crystal & symmetry & theory & V/N [A^3/atom] \\
\hline
K2TlPu3O12 & R-3m & DFT-r2SCAN & 17 \\